{"formula": "Si(110)–SiO2 interface", "case": "Si vacancy (charge -2; 2.9 Å into the Si from the interface; nearest its centre are Si at 1.3 Å, Si at 2.1 Å and Si at 2.1 Å) in a stack", "xc": "PBEsol on HSE06 geometries", "remark": "atoms' shifts narrowly missed their lab check; one small model of the interface", "initial-state Si 2p XPS shift produced by the defect at a single atomic site 1.3 Å from its center [eV]": 0.27, "defect-induced initial-state Si 2p binding-energy shift for one atom 2.1 Å from the defect center (lower-valued of 2 site types at that distance) [eV]": -0.92, "defect-induced Si 2p core-level binding energy shift (initial-state approximation, single atom at 2.1 Å from the defect centre, higher-valued of 2 groups there) [eV]": -0.64, "initial-state Si 2p XPS shift produced by the defect at a single atomic site 2.2 Å from its center [eV]": -0.64, "initial-state O 1s XPS shift produced by the defect at a single atomic site 2.7 Å from its center [eV]": -0.41, "initial-state Si 2p XPS shift produced by the defect at a single atomic site 3.4 Å from its center [eV]": -0.57}